Computed values

gaseous [Sc(nPr)3]2 / PBE0-D3(BJ) / shortest center-to-ligand Sc-C distance: 2.197 Å / longest Sc-C bond length, centre to ligand: 2.364 Å / intrinsic atomic orbital partial charge on the central scandium: 1.28 e / q_Bader(Sc), central atom: 1.87 e / M···M distance (M = central atom): 3.071 Å